DFT results

Hf(CN2)2 (Pbcn) | r²SCAN+rVV10 | E_f -0.65 eV/atom
LiCaPO4 (I-4) | HSE06 | theoretical minimum direct band gap 8.20 eV
Cu15Ga15Te32YbZn (P1, triclinic) | HSEsol | net magnetization 0.00 μB/atom
CaLaPd2Sb (Imm2, orthorhombic) | r²SCAN | G-modulus 26 GPa | E-modulus 70 GPa
mercury titanate (P-1, triclinic), O monovacancy (VO) | the study of a defect in HSE06 (on r²SCAN's structures) | donor ionisation energy EC − ED calculated with HSE06 1.15 eV | distance of the deepest anion-vacancy transition level from the closest band edge in HSE06 1.15 eV
F2LaO2Y (R3m, rhombohedral) | r²SCAN+U, at the ground state's structure | estimated depth of the Ce³⁺ 5d level below the conduction band edge 0.47 eV
MoO6TeZn (P2_12_12, orthorhombic) | r²SCAN | net magnetization 0.00 μB/atom
BiKO6Te (P312, trigonal), (0001)-oriented surface | r²SCAN (remark: may be polar) | γ_surf 0.78 J m-2
Bi2LiNaSe4 (R-3m, rhombohedral) | r²SCAN+rVV10 | theoretical minimum direct band gap 1.44 eV
CaCo2O4 (P2/m, monoclinic) | r²SCAN+rVV10 | net magnetization 0.00 μB/atom
Lu2O10Rb2Ti3 (P2_1/c, monoclinic) | r²SCAN | energy relative to competing phases 15 meV atom⁻¹
Ba3CaO4 (Amm2) | r²SCAN | net magnetization 0.00 μB/atom
columbite nickel niobate, (0 1 1)-oriented surface | r²SCAN+U (remark: perhaps lowered by a distortion) | γ_surf 1.09 J m-2
Hf4GaC3 (R-3m) | r²SCAN, with faces that a learned potential relaxed and DFT didn't | E_f (5 nm NP, from slabs relaxed by MLIP, not DFT) -0.715 eV/atom
SnIrO4 (Cmmm) | r²SCAN | net magnetization 0.00 μB/atom
Hf3MnN5Sc (Cm, monoclinic), neutral N monovacancy (VN), N-rich | r²SCAN | E_form 3.45 eV
Ba3Ir2O9 (R-3c, rhombohedral), (01-12)-oriented surface | r²SCAN | γ_surf 0.51 J m-2
KMo2O4F5 (P21/m) | HSE06+D3 | theoretical bandgap 4.49 eV
CsGdIr4Si4 (P4/mmm, tetragonal) | r²SCAN | crystallographic density Dx 9.49 g/cm^3 | cohesion energy 6.01 eV/atom | density of states at the Fermi level 0.301 per eV per atom
N8W7 (Cmmm, orthorhombic) | r²SCAN | bulk modulus B 339 GPa
S2Sr3Te (Immm, orthorhombic), (1 3 0)-oriented surface | r²SCAN+rVV10 | γ_surf 0.49 J m-2
Ba2GaO6Ta (Fm-3m, cubic), (2 1 0)-oriented surface | r²SCAN | γ_surf 1.22 J m-2
Ca3Cd2O5 (C2/m, monoclinic) | r²SCAN+rVV10 | E_f -2.51 eV/atom
Rb2NaGdH6 (Fm-3m) | r²SCAN+rVV10 (remark: the magnetic order is undecided) | net magnetization 0.00 μB/atom